Calculated properties

3C-SiC (space group F-43m), K on C's site, charge +3, no free-carrier scattering, 1e20 defects/cm³
functional: PBEsol (partly with r2SCAN force constants) + T-matrix and Boltzmann transport
remark: the same calculation in r2SCAN missed its lab check on dopants that give free carriers; from a small supercell, whose images affect the defect strongly
mean rate of pure mass-difference scattering of phonons by defects at 2 THz: 0.075 ns⁻¹
mean rate of pure mass-difference scattering of phonons by defects at 3 THz: 0.44 ns⁻¹
mean rate of pure mass-difference scattering of phonons by defects at 4 THz: 1.7 ns⁻¹
mean rate of pure mass-difference scattering of phonons by defects at 6 THz: 18 ns⁻¹
mean rate of pure mass-difference scattering of phonons by defects at 8 THz: 58 ns⁻¹
mean rate of pure mass-difference scattering of phonons by defects at 12 THz: 25 ns⁻¹

cubic diamond (C), B(C) defect, neutral, 1 unpaired electron, 1e20 defects/cm³
functional: PBEsol (partly with r2SCAN force constants) + T-matrix and Boltzmann transport
remark: the same calculation in r2SCAN missed its lab check; leaves out scattering by the defect's spin or reorientation; the change in the bonds probably reaches beyond the atoms calculated; rough, as its electronic state depends on the k-points; the force constants are rough; sensitive to a small gap between the defect's levels
mean rate of pure mass-difference scattering of phonons by defects at 4 THz: 0.00045 ns⁻¹
mean rate of pure mass-difference scattering of phonons by defects at 6 THz: 0.0023 ns⁻¹
mean rate of pure mass-difference scattering of phonons by defects at 8 THz: 0.0079 ns⁻¹
mean rate of pure mass-difference scattering of phonons by defects at 12 THz: 0.048 ns⁻¹
mean rate of pure mass-difference scattering of phonons by defects at 16 THz: 0.25 ns⁻¹
mean rate of pure mass-difference scattering of phonons by defects at 24 THz: 0.94 ns⁻¹

wurtzite AlN (space group P63mc), As on Al's site, charge +2, no free-carrier scattering, 1e20 defects/cm³
functional: HSE06 (partly with r2SCAN force constants) + T-matrix and Boltzmann transport
remark: the same calculation in r2SCAN missed its lab check on dopants that give free carriers
mean rate of pure mass-difference scattering of phonons by defects at 2 THz: 0.44 ns⁻¹
mean rate of pure mass-difference scattering of phonons by defects at 3 THz: 3.0 ns⁻¹
mean rate of pure mass-difference scattering of phonons by defects at 4 THz: 15 ns⁻¹
mean rate of pure mass-difference scattering of phonons by defects at 6 THz: 170 ns⁻¹
mean rate of pure mass-difference scattering of phonons by defects at 8 THz: 60 ns⁻¹
mean rate of pure mass-difference scattering of phonons by defects at 12 THz: 56 ns⁻¹

beta-Ga2O3 (space group C2/m), N(O) defect, threefold (two tetrahedral Ga neighbors) O site, charge +1, N relaxed off the site, no free-carrier scattering, 1e20 defects/cm³
functional: r2SCAN + T-matrix and Boltzmann transport
remark: this method missed its lab check on dopants that give free carriers; the longest shear waves are probably too slow
mean rate of pure mass-difference scattering of phonons by defects at 1 THz: 6e-05 ns⁻¹